First-principles data

According to r²SCAN+rVV10, hydroxylated monoclinic HfO2(-111), with 2.3 terminal OH and 2.3 bridging OH per nm², after replacing 3.1 OH per nm² by Cl (1.31 nm² cell) (remark: from a provisional projection) has a mean Cl-Hf ICOHP (added Cl bonded to 2 Hf) of -2.80 eV and a mean Cl-Hf bond order ICOBI (added Cl bonded to 2 Hf) of 0.43.